DFT results

When Sr2CdZnO2Se2 (space group No. 156) (on the lattice of Sr2CdZnO2S2) is calculated with SCAN+rVV10, the directional harmonic mean hole mass ⟨1/m_h*⟩⁻¹ is 0.477 m_0.
We ran PET-OMat-S (machine-learned potential) on Mg3ZnPb2S4Se2 (space group No. 1) (-0.75% biaxial strain in the (001) plane) and found that its strain energy per atom is 0.397 meV atom⁻¹ and its average in-plane stress (σ_xx + σ_yy)/2 (tensile > 0) is -0.319 GPa.